DFT results

## AgPN2 (space group I-42d, #122)
r2SCAN results
calculated Kane energy at the minimum direct band gap: 0.40 eV